monoclinic ordered Ba<sub>0.5</sub>Sr<sub>0.5</sub>Ge<sub>2</sub>Sb<sub>2</sub> in P2/m, no. 10 was studied in N12, where its cell volume per atom equals 28.2 Å³ per atom.
Within PET-OMat-S (machine-learned potential), HfMoWO9 in P4mm is found to have a cell volume per atom of 15.2 Å³ per atom.
Within PET-OMAD-S (machine-learned potential), monoclinic ordered SrSnSe<sub>1.5</sub>S<sub>0.5</sub> in Cm, no. 8 is found to have a cell volume per atom of 27.8 Å³ per atom.
Zr2B in C2/m was studied in HSE06, where its cell volume per atom equals 16.9 Å³ per atom.
tetragonal CuIn<sub>4</sub>Pd<sub>5</sub> in P4/mmm, no. 123 was studied in PBEsol, where its cell volume per atom equals 16.3 Å³ per atom.
Within PET-OMAD-S (machine-learned potential), Ba8Cu5AuZn2 in Fmm2 (remark: doubtful: it relaxed to a cell whose proportions differ from the given one's by over 8%) is found to have a cell volume per atom of 31.0 Å³ per atom.
MgBe3Te4 in P-43m was studied in SevenNet-l3i5+D3(BJ) (machine-learned potential), where its cell volume per atom equals 24.3 Å³ per atom.
Within r2SCAN, Sn2Si5C in I-4 is found to have a cell volume per atom of 19.9 Å³ per atom.